{"compound": "HgTe3", "space_group": "Im-3m", "method": "r²SCAN+rVV10", "net magnetic moment μ [Bohr magnetons per atom]": 0.0}
{"compound": "Ge4Te5", "space_group": "P-3m1", "method": "r²SCAN+D4", "net magnetic moment μ [Bohr magnetons per atom]": 0.0}
{"compound": "Ca7IrZnZr", "space_group": "P4/nmm", "method": "DFT-r2SCAN", "net magnetic moment μ [Bohr magnetons per atom]": 0.0}
{"compound": "Sr4PdPt4Cd", "space_group": "C2/m", "method": "DFT-r2SCAN", "net magnetic moment μ [Bohr magnetons per atom]": 0.0}
{"compound": "AlAs8In7", "space_group": "F-43m", "method": "r²SCAN+rVV10", "net magnetic moment μ [Bohr magnetons per atom]": 0.0}
{"compound": "B2Cs2O9ReSc", "space_group": "C222_1", "method": "DFT-r2SCAN", "net magnetic moment μ [Bohr magnetons per atom]": 0.0}
{"compound": "YMn2H", "space_group": "C2/m", "method": "DFT-PBEsol", "net magnetic moment μ [Bohr magnetons per atom]": 0.3}
{"compound": "NbSi2Ti8", "space_group": "Pbam", "method": "DFT (LDA)", "net magnetic moment μ [Bohr magnetons per atom]": 0.0}